DFT results

Q: What does HSE06-D3(BJ)//r2SCAN+rVV10 give for the etch step (*O)SiF3 + Cl2(g) → *OCl + SiClF3(g) (Cl2 breaking the last Si-O back bond; once the site has reacted with 2 HF) on α-cristobalite SiO2(101) with 4.9 NH2 per nm² (1.63 nm² cell) (remark: the surface is metastable, as it has a lower form)?
A: The calculated gap of the thin slab with its surface states (before the step) is 6.13 eV, the highest occupied level of the slab (before the step, relative to vacuum) is -6.96 eV, the lowest unoccupied level of the slab (before the step, relative to vacuum) is -0.83 eV, the calculated gap of the thin slab with its surface states (at the transition state) is 3.81 eV, the calculated gap of the thin slab with its surface states (after the step, with any gaseous product gone) is 5.07 eV and the highest occupied level of the slab (after the step, with any gaseous product gone, relative to vacuum) is -6.80 eV.